Calculated properties

According to HSE06 on r²SCAN geometries, an O atom (bonded to 2 In and 1 Ga; 3.66 Å from the defect) at an O vacancy holding one H (charge -1; as H on metal; the missing O was bonded to 2 In and 1 Ga; nearest metals Ga at 1.6 Å, In at 1.6 Å, In at 2.8 Å, Ga at 3.2 Å and Zn at 3.5 Å) in amorphous In-Ga-Zn oxide (In:Ga:Zn = 2:1:2) (remark: such values missed their lab check; a learned potential made the glass; it may ionize in a larger cell; metals trap two of the electrons, and in HSE06 such forms are almost never as stable as charge +1) has an oxygen-17 quadrupolar coupling C_Q of 5.56 MHz. According to LAK on r²SCAN geometries, an O atom (bonded to 2 In and 1 Ga; to 2 In and 2 Ga without the defect; 3.56 Å from the defect) at an O vacancy holding two H (charge +2; as one H on metal and a hydroxyl; the missing O was bonded to 3 Ga; nearest metals Ga at 1.5 Å, Zn at 2.9 Å, Ga at 3.0 Å, Ga at 3.0 Å and Ga at 3.0 Å) in a-InGaZnO (In:Ga:Zn = 1:4:1) (remark: such values missed their lab check; a learned potential made the glass; includes a lasting rearrangement of the glass) has an oxygen-17 quadrupolar coupling C_Q of 4.65 MHz. At the HSE06 on r²SCAN geometries level, an O atom (bonded to 2 In and 1 Ga; 3.62 Å from the defect) at interstitial H (charge -1; as a hydroxyl; nearest metals Ga at 2.4 Å, In at 2.7 Å, Ga at 2.8 Å, Ga at 3.0 Å and Ga at 3.0 Å) in amorphous In-Ga-Zn oxide (In:Ga:Zn = 3:2:1) (remark: such values missed their lab check; a learned potential made the glass; metals trap two of the electrons, and in HSE06 such forms are almost never as stable as charge +1) shows an oxygen-17 quadrupolar coupling C_Q of 5.66 MHz. According to HSE06 on r²SCAN geometries, an O atom (bonded to 5 Zn; to 4 Zn without the defect; 3.59 Å from the defect) at an O vacancy holding two H (charge +2; as one H on metal and a hydroxyl; the missing O was bonded to 1 Ga and 3 Zn; nearest metals Ga at 1.7 Å, Zn at 2.1 Å, Zn at 2.3 Å, Zn at 2.9 Å and Ga at 3.4 Å) in amorphous Ga-Zn-O with Ga:Zn = 1:2 (remark: such values missed their lab check; a learned potential made the glass) has an oxygen-17 quadrupolar coupling C_Q of 2.15 MHz.